DFT results

carbon (Fd-3m, No. 227), substitutional O atom complexed with a C vacancy (OC–VC), charge +1, spin 1/2, about Cs symmetry, nucleus: C with 4 C at 1.53 to 1.55 Å, 2.42 Å from the atom with the most spin, mean of 2 alike, the higher in isotropic coupling's size of 2 such by DFT-HSE06 (remark: may be spin-contaminated) → ¹³C isotropic hyperfine parameter a_iso 30.6 MHz, dipolar ¹³C hyperfine coupling constant T (A∥ = a_iso + 2T) 4.76 MHz, net spin within the atom's Voronoi cell 0.037 electrons, l = 0 projected spin population in the atom's PAW sphere 0.005 electrons, N_p↑ − N_p↓ in the atom's PAW sphere 0.024 electrons
zinc blende silicon carbide, Ag on the Si site (AgSi), 3C polytype, charge -2, spin 1/2, about C3v symmetry, nucleus: C with 3 Si at 1.80 to 1.81 Å and 1 Ag at 2.15 Å, 3.51 Å from the atom with the most spin, mean of 3 alike by r2SCAN on HSE06 geometries (remark: in a test radical the isotropic part was over 25% off the all-electron value) → ¹³C isotropic hyperfine parameter a_iso 7.04 MHz, dipolar ¹³C hyperfine coupling constant T (A∥ = a_iso + 2T) 5.48 MHz